Simulation summary

When CuC2N3 (Pnma) (+1% biaxial strain in the (001) plane) is calculated with DFT (PBEsol), the calculated direct band gap is 2.715 eV.